When SiHF adsorbed on the Ir(111) surface is calculated with rev-vdW-DF2, the shortest bond from adsorbate Si to surface Ir is 2.36 Å, the F-Si bond length within the adsorbate is 1.62 Å and the Si-H bond length within the adsorbate is 1.50 Å.